First-principles data

a van der Waals stack of 4 WS₂ monolayers in the sequence AbA–BaB–AbA–BaB (stacking order: bottom → top, anions: uppercase) was studied in LDA (remark: not checked against measurements), where its interplanar spacing across the van der Waals gap between layers 1 and 2 from the bottom equals 2.950 angstrom, its interplanar spacing across the van der Waals gap between layers 2 and 3 from the bottom equals 2.954 angstrom and its interplanar spacing across the van der Waals gap between layers 3 and 4 from the bottom equals 2.950 angstrom.
few-layer WSe₂ (7 layers, AbA BcB CaC AbA BcB CaC AbA stacking order) (stacking order: bottom → top, anions: uppercase) was studied in LDA (remark: not checked against measurements), where its interplanar spacing across the van der Waals gap between layers 1 and 2 from the bottom equals 3.075 angstrom, its interplanar spacing across the van der Waals gap between layers 2 and 3 from the bottom equals 3.086 angstrom, its interplanar spacing across the van der Waals gap between layers 3 and 4 from the bottom equals 3.089 angstrom, its interplanar spacing across the van der Waals gap between layers 4 and 5 from the bottom equals 3.089 angstrom, its interplanar spacing across the van der Waals gap between layers 5 and 6 from the bottom equals 3.086 angstrom and its interplanar spacing across the van der Waals gap between layers 6 and 7 from the bottom equals 3.076 angstrom.
a 4-layer stack of MoS2 in AbA BaB AcA CaC stacking (sites lettered from the bottom, anions in capitals) was studied in rev-vdW-DF2 (remark: not checked against measurements), where its interplanar spacing across the van der Waals gap between layers 1 and 2 from the bottom equals 3.041 angstrom, its interplanar spacing across the van der Waals gap between layers 2 and 3 from the bottom equals 3.017 angstrom and its interplanar spacing across the van der Waals gap between layers 3 and 4 from the bottom equals 3.040 angstrom.
Within LDA, a 4-layer stack of H-MoTe2 in AbA BcB AbA BaB stacking (sites lettered from the bottom, anions in capitals) (remark: not checked against measurements) is found to have an interplanar spacing across the van der Waals gap between layers 1 and 2 from the bottom of 3.334 angstrom, an interplanar spacing across the van der Waals gap between layers 2 and 3 from the bottom of 3.344 angstrom and an interplanar spacing across the van der Waals gap between layers 3 and 4 from the bottom of 3.285 angstrom.
a 3-layer stack of BN in Ab Ba Ab stacking (stacking order: bottom → top, anions: uppercase) was studied in LDA (remark: not checked against measurements), where its interplanar spacing across the van der Waals gap between layers 1 and 2 from the bottom equals 3.247 angstrom and its interplanar spacing across the van der Waals gap between layers 2 and 3 from the bottom equals 3.247 angstrom.
Within optB86b-vdW, a stack of MoS2, MoS2 and WS2 (bottom to top) in AbA BcB CaC stacking (sites lettered from the bottom, anions in capitals, strained to a common lattice) (remark: not checked against measurements) is found to have an interplanar spacing across the van der Waals gap between layers 1 and 2 from the bottom of 3.035 angstrom and an interplanar spacing across the van der Waals gap between layers 2 and 3 from the bottom of 3.057 angstrom.